Simulation summary

rev-vdW-DF2//r2SCAN+rVV10 run on bare HfO₂(1̄11) in the monoclinic phase, reaction H2S → SH* + H* (dissociative adsorption), 1.31 nm² cell (remark: r2SCAN+rVV10 missed its lab check on barriers) finished: energy barrier relative to the adsorbed reactants = 0.01 eV, energy of the transition state with respect to the infinitely separated reactants = -0.82 eV, backward energy barrier = 0.34 eV
rev-vdW-DF2 run on the reaction SiClI3* → SiI3* + Cl* on Mo/Si-terminated tetragonal MoSi2(110) finished: chlorine-silicon distance in the activated complex (bond being broken) = 3.60 angstrom, magnitude of the imaginary frequency at the transition state in the rigid-slab approximation = 23 1/cm, Bader charge on the adsorbate in the transition state (net) = -0.87 e, ZPVE correction to the forward barrier height = -0.01 eV
hybrid DFT (HSE06) run on wurtzite GaN (P63mc), Mn on Ga's site next to P on N's site, charge 0, spin 2, about C3v symmetry, nucleus: Ga with 4 N at 1.94 to 2.01 Å, 4.65 Å from the atom with the most spin (remark: the isotropic part lacks core polarization) finished: smallest-magnitude principal value of the ⁶⁹Ga hyperfine tensor = 3.95 MHz, ⁶⁹Ga principal hyperfine coupling constant (second largest in magnitude) = 3.95 MHz, largest-magnitude principal value of the ⁶⁹Ga hyperfine tensor = 4.86 MHz
HISS run on HfSiO4 (I41/amd), Si on Hf's site, net spin 1 μB at charge +1 and 0 μB at charge 0 (remark: the same atoms are lower as another defect; this method missed its lab check) finished: (+/0) donor level above the valence band = 1.17 eV, (+/0) donor level below the conduction band = 7.04 eV
DFT (r2SCAN) run on zinc-blende GaP (F-43m), interstitial Au (remark: the spin is unsure; a lower state may be missing) finished: no. of unpaired electrons for defect charge +1 = 0.0, no. of unpaired electrons for defect charge 0 = 1, no. of unpaired electrons for defect charge -1 = 0.0, on-site magnetic moment of Au in the 0 charge state, integrated over the PAW sphere = 0.01 μB
rev-vdW-DF2 run on the reaction Rh(hfac)(CO)2* → Rh(CO)2* + hfac* on Rh(111) precovered with 11.4 Al per nm², 1.57 nm² cell, hfac: hexafluoroacetylacetonate (remark: this method missed its lab check on clean surfaces' barriers; the surface itself rearranges; it may split as it lands; the layer has a lower arrangement that the search missed; the search may have missed a lower arrangement of the layer) finished: transition-state energy relative to the adsorbed reactant = 0.54 eV
PBEsol on r2SCAN geometries run on Au on Ru's site in amorphous Ru72B28, mean over sites (remark: not checked against measurements; a learned potential made the glass; some hops end in hardly any well; sites were chosen for an easy hop of the host's atom) finished: ΔE‡ for the hop into a neighboring Ru vacancy = 0.55 eV
r2SCAN-D4//ωB97X-D3(BJ) run on gas-phase dissociative electron attachment e⁻ + CrCp(NH2) → Cr(NH2)⁻ + Cp (remark: not checked against measurements) finished: 0 K thermochemical threshold energy = 2.95 eV
ωB97M-V//ωB97X-D3(BJ) run on the gas-phase protolysis GeH2F2 + HF → GeHF3 + H2 finished: Eckart tunnelling factor κ at 100 °C for the highest TS = 2.7, Eckart tunnelling factor κ at 200 °C for the highest TS = 1.8, Eckart tunnelling factor κ at 300 °C for the highest TS = 1.5, Eckart tunnelling factor κ at 400 °C for the highest TS = 1.3
ωB97X-D3(BJ) run on vapor-phase protonolysis of Sb(N(CH₃)₂)3 with CH₃OH, yielding Sb(N(CH₃)₂)2(CH₃O) + HN(CH₃)₂ finished: newly formed Sb–O bond distance in product 1 = 1.96 angstrom, Mayer bond order of the first product's new antimony–oxygen bond = 0.87, Hirshfeld atomic charge of antimony in product 1 = 0.50 e, r(H–N) for the bond formed in the second product = 1.01 angstrom, Mayer bond order of the new H-N bond in the second product = 0.98
rev-vdW-DF2 with spin-orbit coupling run on 5-layer stack of InSe in AbbA BccB CaaC BccB CaaC stacking, sites lettered from the bottom, anions in capitals (remark: not checked against measurements) finished: E_CBM(Γ) − E_vac (top side) = -5.064 eV, fraction of the CBM state localized on layer 1 from the bottom = 17 %, fraction of the CBM state localized on layer 2 from the bottom = 21 %, fraction of the CBM state localized on layer 3 from the bottom = 24 %, fraction of the CBM state localized on layer 4 from the bottom = 21 %, fraction of the CBM state localized on layer 5 from the bottom = 18 %
r2SCAN+rVV10//rev-vdW-DF2 run on EtCp adsorbed on Al-terminated NiAl(100) (remark: the same calculation in rev-vdW-DF2 missed its lab check) finished: E_f (vs. CH₄(g), H₂(g)) = 5.46 eV
HISS run on C (Fd-3m), Si on C's site next to a vacancy of C, net spin 2 μB at charge 0 and 1 μB at charge -1 (remark: this method missed its lab check) finished: (0/−) acceptor level above the valence band = 1.73 eV, (0/−) acceptor level below the conduction band = 4.29 eV
r2SCAN+rVV10//rev-vdW-DF2 run on loss of one Cl atom from adsorbed MoCl₅ to the Mo(110) surface, leaving MoCl₄* and Cl*, at a CO precoverage of 5.3 per nm², 1.12 nm² cell (remark: the same calculation in rev-vdW-DF2 missed its lab check on clean surfaces' barriers; the clean surface's value is doubtful) finished: ΔE_TS relative to the clean surface (gas-phase reference for both) = 1.09 eV
RPBE//rev-vdW-DF2 run on fragmentation of adsorbed SiH₄ into adsorbed SiH₃ and one hydrogen adatom on the Si-terminated (112) face of tetragonal WSi₂ with silicon predeposited at an areal density of 14.5 atoms/nm², 1.24 nm² cell (remark: not checked against measurements; the surface itself rearranges; the layer rearranges into a lower form than its reference; an adsorbed state may be short-lived; the search may have missed a lower arrangement of the layer) finished: reaction energy with each species adsorbed separately = -1.24 eV
PBE0-D3(BJ)/SMD//B3LYP-D4 run on attack of HF and H₃O⁺ on the Si-O bond of the phosphosilicate-glass model cluster SiF₃-OPO(OH)₂ in water, cleaving that bond, 3 further explicit waters, etchant at 1 mol/L, its parts already together, associative path (remark: this method missed its lab check) finished: activation free energy at 25 °C (largest rise from the reactants or any earlier minimum) = 26.2 kJ mol⁻¹, per-bond log10 TST rate (rate in s⁻¹) for 1 M preassociated etchant at T = 25 °C = 8.2
HSE06 on r2SCAN geometries run on amorphous In-Ga-Zn oxide (In:Ga:Zn = 3:1:2), In atom (bonded to 5 O; 3.77 Å from the defect) at interstitial H (charge +1; as a hydroxyl; nearest metals Zn at 2.5 Å, In at 2.5 Å, In at 2.8 Å, In at 2.9 Å and Ga at 2.9 Å) (remark: such values missed their lab check, which had only other elements; a learned potential made the glass) finished: C_Q (e²qQ/h) of ¹¹⁵In = 138 MHz
transition-state theory on rev-vdW-DF2//r2SCAN+rVV10 run on pristine AlAs(001) c(4×4)β, reaction AsH2C(CH3)3(g) → AsHC(CH3)3* + H* (dissociative adsorption) at the two atoms of one dimer (bare As and bare As), the dimer is the middle one of its block, 1.28 nm² cell (remark: r2SCAN+rVV10 missed its lab check on barriers) finished: log10 of the rate constant in s⁻¹ from the adsorbed state at 400 °C = 1.0, log10 of the rate constant in s⁻¹ from the adsorbed state at 550 °C = 3.2, log10 of the rate constant in s⁻¹ from the adsorbed state at 700 °C = 4.7
rev-vdW-DF2 run on V_W+H_ad defect complex in freestanding 2H-WSe₂ (monolayer) (remark: such values missed their lab check) finished: (−/2−) double acceptor level below the conduction band = -0.24 eV
DFT (PBEsol) run on β-Si₃N₄(0001) surface terminated with 6.0 NH₂ and 6.0 NH per nm², band of the Si-N stretch of NH2 bonded to Hf and Si (4 modes per cell) at the reacting site after the step N-H* + HfCl4 → N-HfCl3* + HCl, 1.5 nm² cell (remark: the product may have lower forms) finished: average interatomic distance in the bonds that stretch = 1.764 angstrom
ωB97M-V//ωB97X-D3(BJ) run on the gas-phase dissociation NbCl5(NMe3)⁻ → NbCl4(NMe3) + Cl⁻ (remark: not checked against measurements) finished: ΔE of dissociation at 0 K = 2.13 eV
DFT (LDA) run on Li-doped m-Hf₀.₅Zr₀.₅O₂ (P21/c), 6.25 cat% Li, with 4.69% compensating O vacancies, stress-free, one quasi-random Hf15Zr15Li2O61 cell finished: average low-frequency dielectric constant at constant strain = 17.5, ε_min^S (static, smallest principal value) = 15.2, intermediate principal static dielectric constant at constant strain = 18.3, largest principal static relative permittivity ε^S = 19.0
HSE06 on r2SCAN geometries run on gallium zinc oxide (amorphous, 5 Ga per 1 Zn), Ga atom (bonded to 5 O; 3.85 Å from the defect) at an O vacancy with one H 2.4 Å away (charge -1; as H on metal; the missing O was bonded to 3 Ga; the metals nearest to the vacant site are Ga at 1.5 Å, Ga at 1.7 Å, Ga at 2.1 Å, Ga at 3.1 Å and Zn at 3.4 Å) (remark: such values missed their lab check; a learned potential made the glass; metals trap two of the electrons; the sign means little, as η is near 1) finished: ⁷¹Ga QCC (C_Q) = -8.2 MHz
DFT (r2SCAN) run on PtSi (Pnma), MnP-type structure, axes b < a < c, in tension along [100], other stresses relaxed (remark: in r2SCAN the structure is unstable, or nearly so, even before it's strained) finished: dilatation at 12.5% applied strain in tension = 5.2 %, dilatation at 13.8% applied strain in tension = 5.9 %, dilatation at 15% applied strain in tension = 6.6 %